Calculated properties

formula	space group	functional	result
LiBePO4	Pc	G0W0@r2SCAN	calculated E_g,dir − E_g (G0W0, no excitonic effects) 0.12 eV
CaI2	P-3m1	PBE	atomic volume 46.9 Å3/atom